Compound & Space group & System & Theory & d(P–O) at the defect [Å] \\
\hline
disilicon dinitride oxide (Si$_2$N$_2$O) & Cmc2$_1$ & Al$_{\mathrm{Si}}$–P$_{\mathrm{Si}}$ center, charge 0, C1 symmetry & PBEsol at r²SCAN's lattice & 1.527 \\